First-principles data

Q: What does PBEsol give for Cu2Ga3Al3 (No. 115) (fixed Ag2Ga3Al3 cell)?
A: The average nearest-neighbor distance ⟨d_NN⟩ is 2.832 Å and the mean Cu-site bond distance (CN = 12) is 2.879 Å.

Q: What does r2SCAN give for an ultrathin sheet of GaSBr?
A: The E_vac − E_CBM is 4.72 eV.

Task: estimate the LDA result for CuAlH4 (No. 65).
Answer: ΔH_f -0.04 eV per atom

Task: estimate the LDA result for ZrTaSi4 (No. 22).
Answer: density 7.141 g/cm3, average nearest-neighbor distance ⟨d_NN⟩ 2.570 Å, lattice parameter a 4.900 Å, b-axis length 8.397 Å, unit-cell edge length c 8.692 Å and mean Zr-site bond distance (CN = 14) 2.885 Å

Task: estimate the PBEsol result for CsRbBa2Cl6 (No. 123).
Answer: cell volume per atom 41.6 A^3/atom

Task: estimate the AM05 result for Li2FeCoO4 (R-3m) (remark: doubtful: it includes the strain energy of another functional's geometry).
Answer: ΔH_f -1.63 eV per atom

Q: What does PBE+U give for EuTl3Si7 (R-3c)?
A: The calculated lowest unoccupied minus highest occupied band energy on the Brillouin-zone sampling grid (can exceed the band gap, 0 if smaller than 0.1 eV) is 0.00 eV.

Q: What does PET-OMAD-S (machine-learned potential) give for CdHgSbCl (No. 156) (under an applied pressure of 0.5 GPa)?
A: The cell volume per atom is 32.5 A^3/atom.

Task: estimate the PBEsol result for Sc2Au2O3Se3 (No. 5) (uniaxial strain ε = +0.5% along [100]).
Answer: distance from Sc to its farthest first-shell neighbor 1.946 Å and mean lateral strain ε_lat -0.256 %

Task: estimate the PET-OMat-S (machine-learned potential) result for Re3FeSi4 (No. 146).
Answer: ΔH_f -0.31 eV per atom

Q: What does HSE03 give for In2AlAs3 (No. 44) (fixed In2GaAs3 cell)?
A: The calculated energy band gap is 0.98 eV.

Q: What does optB88-vdW give for CaZrRh2In10 (No. 47)?
A: The cell volume per atom is 23.2 A^3/atom.

Q: What does r2SCAN give for V2CN (No. 123) (fixed Ti2CN cell) (remark: doubtful)?
A: The DOS near E_F (about ±0.2 eV) is 0.893 states/eV per atom, the average Fermi velocity is 2.932 10⁵ m/s, the electron spin polarization in an energy window around E_F is 22.78 % and the highest spin moment of any atom is 1.157 μ_B.

Task: estimate the PBE result for Al3As2Sb (Imm2) (+3.38% shear strain between [100] and [001]) (remark: doubtful).
Answer: electron effective mass 0.34 mₑ

Task: estimate the PW91 result for GaAlNP (No. 160) (under an applied pressure of 8 GPa).
Answer: calculated energy band gap 0.00 eV

Task: estimate the LAK result for YLaAl2O6 (R3).
Answer: electron effective mass 0.82 mₑ

Task: estimate the PET-OMat-S (machine-learned potential) result for beta-FeB (No. 62) (-0.8% biaxial strain parallel to (001)).
Answer: E_strained − E_unstrained 1.429 meV/atom and mean in-plane stress σ_∥ (positive = tensile) -3.651 GPa

Task: estimate the MACE-MPA-0 (machine-learned potential) result for ScInN2 (R-3m) (-1% biaxial strain in the (0001) plane) (remark: without LO-TO splitting).
Answer: highest-frequency Γ mode without LO–TO splitting 508 1/cm

Experiment gives unstrained HfO2 (phase not stated) a band gap of 5.8 eV (approximate value).
Q: What does GW (G₀W₀@PBEsol) give for anatase HfO2 (I41/amd) (+0.5% biaxial strain in the (001) plane)?
A: The calculated energy band gap is 6.38 eV.

Task: estimate the r2SCAN result for Sr2HfZrO6 (No. 38) (remark: doubtful).
Answer: harmonic mean of the directional hole effective masses 1.354 mₑ

Task: estimate the PBE+D2 result for zinc-blende SiGe (No. 216) (remark: doubtful: it includes the strain energy of another functional's geometry).
Answer: total energy with respect to the Cm structure 5.56 meV/atom

Task: estimate the PBE result for SrMn9P5 (No. 194).
Answer: ΔH_f -0.52 eV per atom

Q: What does PBE+D3 give for thenardite-type Ag2SO4?
A: The harmonic mean of the directional hole effective masses is 1.242 mₑ.

Q: What does PBEsol give for Mn2P2O7 (No. 14) (remark: not the ground state)?
A: The highest spin moment of any atom is 4.484 μ_B.